First-principles data

C₄GeSi₃ (space group P4̄m2), uniaxially strained by +3% along [001] | WC | calculated energy band gap 1.2 eV
Ag₃S₂Se₂V (space group Cmm2) | hybrid DFT (HSE06) | calculated energy band gap 1.6 eV
Co₃Ir₃Ni₂Si₄ (space group I4̄2m) | HSEsol | calculated energy band gap 0.0 eV
CoFeNiPt (space group Pmmm) | vdW-DF-cx | calculated energy band gap 0.0 eV
Al₃Rh (space group P4/nmm) | r2SCAN-L | calculated energy band gap 0.0 eV
As₂SSn₂Te₄ (space group P3̄m1), at the lattice parameters of Sn₂Sb₂STe₄ | r2SCAN-L | calculated energy band gap 0.4 eV
BaIr (space group P6₃/mmc) | HISS | calculated energy band gap 0.0 eV
Ag₃CdIn₂Pd₃Pt₃ (space group Cmm2) | hybrid DFT (HSE06) | calculated energy band gap 0.0 eV